First-principles data

| Formula | Space group | Case | Theory | Remark | Result |
|---|---|---|---|---|---|
| clean CoSi2(111) with the surface stacking sequence Si/Co/Si | - | surface Si atom (bonded to 3 Co and 3 Si, and to Cl of the adsorbate; 0.1 Å below the adsorbate-free surface's top heavy atom) beside reacted Cl2 (split into 2 × Cl (on Co and Si)), adsorbed at a surface density of 0.91 × 10¹⁴ per cm² | r2SCAN ΔSCF on r2SCAN+rVV10 geometries | its lab check passed, but had no case like this; other products may be lower | core-level Si 2p3/2 binding energy (from the Fermi level, calibrated to one measured line) 99.59 eV; core-level Si 2p3/2 binding-energy shift (relative to the substrate's own line) 0.21 eV; initial-state part of the Si 2p3/2 shift (relative to the substrate's own line) 0.28 eV; final-state (screening) part of the Si 2p3/2 shift (relative to the substrate's own line) -0.07 eV |
| scission of surface-bound CH3NH into surface-bound CH3 and NH on the Si/Ti termination of Ti5Si3(0001) | - | - | rev-vdW-DF2 | the program warned about an electronic state | C-N distance in the transition state (breaking bond) 1.95 Å; magnitude of the transition state's imaginary frequency (rigid slab) 576 cm-1; net Bader charge on the adsorbate in the transition state -0.91 e; zero-point correction to the forward barrier -0.11 eV |
| amorphous HfO2 surface bearing 6.7 OH groups per nm² | - | bis(cyclopentadienyl)dimethylhafnium adsorbed on a full inhibitor layer of acetic acid (bound by AcOH + OH* → C2H3O2* + H2O; 6.7 per nm²), 1.19 nm² supercell | transition-state theory on r2SCAN+rVV10 | not checked against measurements; one patch of a glass that a learned potential made; with estimated vibrations | Arrhenius activation energy of molecular desorption (250 °C) 0.70 eV; log10 of the prefactor of molecular desorption in s⁻¹ (250 °C) 17.8; log10 of the rate constant of molecular desorption in s⁻¹ (150 °C) 9.4; log10 of the rate constant of molecular desorption in s⁻¹ (250 °C) 11.0; log10 of the rate constant of molecular desorption in s⁻¹ (350 °C) 12.1 |
| 2H-MoS2 | P6_3/mmc, No. 194 | point defect As_S | DD-RSH-CAM | this method missed its lab check | highest stable charge 0.00 e; lowest stable charge -1 e |
| ScAl3 | Pm-3m, No. 221 | free-standing [100] nanowire (d = 0.92 nm), modeled as a periodic Al12Sc4 cell of 16 atoms | RPBE on rescaled r2SCAN geometries | not checked against measurements | excess energy over the bulk crystal (0 K) 0.697 eV/atom; excess energy per nominal surface area (0 K) 1.47 J/m² |
| reactant-complex minimum on the gas-phase potential energy surface for Si(CH3)3(OCH3) + Si(OOH)(OSiH3)3 → Si(CH3)3(OOSi(OSiH3)3) + CH3OH | - | singlet; second reactant: a molecular model of a hydroperoxide; surface modeled: silica | r2SCAN-D4//ωB97X-D3(BJ) | not checked against measurements | enthalpy at 298 K relative to the separated reactants -46.4 kJ/mol |
| gas-phase ion-pair formation e⁻ + PCl2(OEt) → PCl(OEt)⁺ + Cl⁻ + e⁻ | - | - | B2GP-PLYP-D3(BJ)//ωB97X-D3(BJ) | not checked against measurements | thermochemical threshold energy at 0 K 7.30 eV |
| elementary step SiH4* → SiH3* + H* on Cl-covered Mo(110) with 5.3 preadsorbed Cl atoms per nm² | - | surface cell area 1.12 nm² | rev-vdW-DF2 | the layer rearranges into a higher form than its reference, and a lower one may exist | Si-H distance in the transition state (breaking bond) 2.04 Å; magnitude of the transition state's imaginary frequency (rigid slab) 456 cm-1; net Bader charge on the adsorbate in the transition state -0.64 e; zero-point correction to the forward barrier -0.05 eV |
| Ni(iPr-amd) adsorbed on Al/Ni-terminated NiAl(110) | - | iPr-amd: N,N'-diisopropylacetamidinate | rev-vdW-DF2 | this method missed its lab check | formation energy (against Ni(s), CH4(g), NH3(g) and H2(g)) 6.10 eV |
| wurtzite Al0.75Sc0.25N with compensating vacancies on 4.17% of the cation sites and compensating vacancies on 4.17% of the N sites | - | stress-free, one quasi-random Al34Sc12N46 cell | r2SCAN+rVV10 | this method missed its lab check | optical permittivity perpendicular to c 4.81; optical permittivity along c 4.98 |
| 4H-SiC | - | Vac_Si-N_C pair, 4H polytype, charge 0, spin 3/2, on the hexagonal site of C and the quasi-cubic site of Si, about Cs symmetry, nucleus: Si with 4 C at 1.84 to 1.89 Å, 1.84 Å from the atom with the most spin, mean of 2 alike | DD-PBE0 on HSE06 geometries | a state with opposed spins is lower; not HSE06's ground state; the isotropic part lacks core polarization | isotropic ²⁹Si hyperfine coupling a 10.6 MHz; axial ²⁹Si hyperfine coupling b (A∥ = a + 2b) 0.10 MHz |
| gaseous SiMe2Cl2 | - | name: dichlorodimethylsilane | r2SCAN-D4//ωB97X-D3(BJ) | this method's mean absolute error is over its lab check's limit; the ion is at best metastable | adiabatic electron affinity 0.02 eV |
| In2O3 in the amorphous phase | - | O atom (bonded to 4 In; 3.23 Å from the defect) at an O vacancy (charge +2; the missing O was bonded to 4 In; nearest metals In at 2.3 Å, In at 2.5 Å, In at 2.5 Å, In at 2.6 Å and In at 3.1 Å) | HSE06 on r2SCAN geometries | such values missed their lab check; a learned potential made the glass | quadrupole coupling C_Q of ¹⁷O 2.37 MHz |
| diffusion of the Al vacancy along the (01-12) twin boundary in corundum Al2O3 | - | charge -3 | PBEsol | not checked against measurements; no finite-size charge correction | migration barrier (along [2-1-10]) 0.79 eV; migration barrier (along [01-1-1]) 1.01 eV; migration barrier in the easiest direction minus the bulk's -1.33 eV |
| AlN(10-10), with one NH2 on each top Al and one H on each top N, after replacing 2.2 NH2 per nm² by F | - | 0.93 nm² surface cell | r2SCAN+rVV10 | - | shift of the vacuum level from the unmodified surface (against the potential deep in the slab) 0.60 eV |
| zinc-blende GaAs | F-43m | Ge on Ga's site, charge +1, no free-carrier scattering, 1e20 defects/cm³ | r2SCAN + T-matrix and Boltzmann transport | this method missed its lab check on dopants that give free carriers | mean phonon-defect scattering rate from the mass change alone (0.5 THz) 1.9e-05 ns⁻¹; mean phonon-defect scattering rate from the mass change alone (1 THz) 0.00039 ns⁻¹; mean phonon-defect scattering rate from the mass change alone (1.5 THz) 0.0032 ns⁻¹; mean phonon-defect scattering rate from the mass change alone (2 THz) 0.027 ns⁻¹; mean phonon-defect scattering rate from the mass change alone (3 THz) 0.073 ns⁻¹; mean phonon-defect scattering rate from the mass change alone (4 THz) 0.012 ns⁻¹ |
| diamond cubic Si | Fd-3m | B on Si's site next to Sb on Si's site, charge 0, C3v symmetry, local vibrational mode: the 2nd highest of 2 | r2SCAN | less sure, as it changed much in a smaller cell | isotope shift of the harmonic wavenumber (¹⁰B in place of ¹¹B at the defect's B) 19.8 cm-1 |
| amorphous HfF4 | - | reaction Hf* + F* + Hhfac(g) → Hf(hfac)* + HF(g) at a top Hf atom (originally bonded to 6 F), 1.39 nm² cell | rev-vdW-DF2//r2SCAN+rVV10 | not checked against measurements; one site of one small amorphous model | reaction energy of the ligand's uptake -0.46 eV |
| I⁻ + ZnF⁺ ion-pair channel of gas-phase ZnFI under electron impact | - | - | CCSD(T)//ωB97X-D3(BJ) | not checked against measurements | thermochemical threshold energy at 0 K 9.67 eV |
| gas-phase reaction V(NMe2)4 → VH(NMe2)3 + MeN=CH2 | - | - | r2SCAN-D4//PBE0-D3(BJ) | not checked against measurements; the saddle lies below the separated products | activation enthalpy at 298 K (one step) 200.4 kJ/mol |
| monoclinic ZrO2 | - | point defect Ru_Zr, M_tot = 0 μ_B at q = -2, M_tot = 1 μ_B at q = -3 | HSE06 | a lower electronic state was found; one charge is never the lowest (negative U); one vibration describes it poorly; the host also self-traps holes; such values missed their lab check | emission width at 0 K (hole capture at charge -3) 0.43 eV |
| tetragonal WSi2 | I4/mmm, No. 139 | Fuchs–Sondheimer p = 0, no grain-boundary scattering, averaged over orientations | r2SCAN + a Boltzmann size-effect model | not checked against measurements; its bulk resistivity comes from a calculation that missed its lab check | square-wire resistivity at 295 K (5 nm wide) 116 μΩ cm; square-wire resistivity at 295 K (10 nm wide) 64.0 μΩ cm; square-wire resistivity at 295 K (20 nm wide) 37.4 μΩ cm; square-wire resistivity at 295 K (50 nm wide) 21.2 μΩ cm |
| layered hexagonal (held flat) Al0.83Sc0.17N with Y on 12.5% of the cation sites | - | stress-free, one quasi-random Al34Sc8Y6N48 cell | r2SCAN+rVV10 | - | effective coordination number of N 4.3; mean bond length of N 2.013 Å |
| Cu(111) (clean surface) | - | RuO4 adsorbed on a full inhibitor layer of aniline (bound by aniline → C6H6N* + ½ H2; 5.4 per nm²), in-plane cell area 1.48 nm², pressure of the gas 10 Pa | transition-state theory on rev-vdW-DF2//r2SCAN+rVV10 | not checked against measurements; with estimated vibrations | log10 of the equilibrium fractional coverage by the intact molecule, ignoring reactions (250 °C) -7.0 |